Crystal; Symmetry; System; Functional; Remark; Result
MnPdO4; #14; platinum dopant on a palladium site (Pt(Pd)), site fraction 1/6; PBEsol; doubtful: it relaxed to a cell whose proportions differ from the given one's by over 8%; "total spin magnetic moment of the cell 0.001 μ_B; max. atomic spin moment ms 2.274 μ_B"
SrZrGeO5; #15; neutral vacancy on the strontium sublattice (V(Sr)), periodic cell with 32 atoms; r2SCAN; -; "total spin magnetic moment of the cell 2 μ_B; max. atomic spin moment ms 0.539 μ_B"
Ru3Co6Cu5; #156; silver dopant on a ruthenium site (Ag(Ru)) (site 2 of 3), 11.1% Ag doping; PBEsol; doubtful: the cells may be in different spin or electronic states, so their differences needn't come from the stated change; total spin magnetic moment of the cell 23.7 μ_B
Al2PN; Cm; Zn substituting for Al (site 2 of 4), 5.56% Zn; PBEsol; doubtful; "total spin magnetic moment of the cell 0.161 μ_B; max. atomic spin moment ms 0.016 μ_B"
Sn3S4Se2; -; neutral vacancy on the selenium sublattice (V(Se)) in a sheet, periodic cell with 36 atoms; HSE06; doubtful; total spin magnetic moment of the cell 0.000 μ_B
Ba3InSe4Cl; #140; neutral vacancy on the barium sublattice (V(Ba)) (9-fold site), periodic cell with 36 atoms; HSE06; doubtful; total spin magnetic moment of the cell 2 μ_B
Na3PoF; #221; neutral vacancy on the fluorine sublattice (V(F)), periodic cell with 40 atoms; PBEsol; doubtful: the moment doesn't fit the electron count, so bands are partly filled on this k-mesh; "total spin magnetic moment of the cell 0.750 μ_B; max. atomic spin moment ms 0.011 μ_B"
Al6P3AsSb2; #6; neutral vacancy on the antimony sublattice (V(Sb)) (site 2 of 2), periodic cell with 24 atoms; mBEEF; -; "total spin magnetic moment of the cell 1 μ_B; max. atomic spin moment ms 0.060 μ_B"
LT-TiPtGe; -; chromium dopant on a titanium site (Cr(Ti)), 25% Cr doping; mBJ; -; "total spin magnetic moment of the cell 2 μ_B; max. atomic spin moment ms 2.143 μ_B"
NiV2O6; Amm2; Sn substituting for V (7-fold site), 1 in 8; r2SCAN; doubtful: the moment doesn't fit the electron count, so bands are partly filled on this k-mesh; "total spin magnetic moment of the cell 7.562 μ_B; max. atomic spin moment ms 1.635 μ_B"
CsCl2; I4/mmm; Sr substituting for Cs, 1 in 10; PBEsol; -; "total spin magnetic moment of the cell 1 μ_B; max. atomic spin moment ms 0.418 μ_B"
CaLa3Fe4O12; Pm; neutral O vacancy (site 7 of 8), 40-atom cell; HISS; -; "total spin magnetic moment of the cell 40 μ_B; max. atomic spin moment ms 4.239 μ_B"
anti-K2NiF4-type K4OBr2; -; selenium dopant on a bromine site (Se(Br)), site fraction 1/10; PBEsol; -; "total spin magnetic moment of the cell 1 μ_B; max. atomic spin moment ms 0.199 μ_B"
HfSn3O8; #71; neutral vacancy on the tin sublattice (V(Sn)) (site 2 of 2), periodic cell with 24 atoms; LDA; -; "total spin magnetic moment of the cell 4 μ_B; max. atomic spin moment ms 0.738 μ_B"
CaF2; Fm-3m; Nb substituting for Ca, 1 in 8; r2SCAN; -; "total spin magnetic moment of the cell 1 μ_B; max. atomic spin moment ms 0.694 μ_B"
NaSr3RuO6; R-3c; Mn substituting for Ru, 1 in 4; r2SCAN; not the ground state; "total spin magnetic moment of the cell 11 μ_B; max. atomic spin moment ms 2.643 μ_B"